formula, symmetry, method, LTC in the direction of easiest heat flow at 300 K from the phonon Boltzmann equation at the r2SCAN level [W/(m K)]
Al2InAs3, #9, r²SCAN+rVV10, 21.74
Sn3GeTe4, R3m, r²SCAN+rVV10, 2.05
In2Ba3P4, #15, r²SCAN+rVV10, 1.71
Ga2BiS4, #126, r²SCAN+rVV10, 7.59